First-principles data

MS2 predicts that MnZrO₃ (R3c) (-0.75% biaxial strain parallel to (0001)) has a total magnetic moment per atom of 0.00 μB/atom.